First-principles data

Task: estimate the DFT (r2SCAN) result for Al3NP2 in P-4m2 (+3% uniaxial strain along [001]).
Answer: ⟨ε⊥⟩ -0.943 %

Task: estimate the r2SCAN+D3(BJ) result for Ag2Y2Se3S in Cm (at p = 4 GPa).
Answer: computed min. direct gap 1.826 eV